Simulation summary

When As_Ga substitutional defect at a 90° Shockley partial with Ga core in GaP (gallium phosphide) [F-43m, No. 216] (Burgers vector 1/6⟨112⟩, line along ⟨110⟩, glide plane (111), core structure: glide set, with the double-period reconstruction, one defect per 15.4 Å of line) is calculated with r2SCAN (remark: not checked against measurements), the transition level above the bulk valence band (+2/+1, in the bulk) is 0.43 eV and the transition level above the bulk valence band (+1/0, in the bulk) is 0.87 eV.
We ran HSE06 on r2SCAN geometries on N_Se substitutional defect at a 30° Shockley partial with Se core in ZnSe (zinc selenide) [F-43m, No. 216] (1/6⟨112⟩ Burgers vector, ⟨110⟩ line direction, (111) glide plane, lowest-energy core among those tried, defects 16.0 Å apart along the line) (remark: not checked against measurements; includes the potential of a charged line, which depends on the cell) and found that its transition level above the bulk valence band (+1/-1, at the core) is 1.43 eV.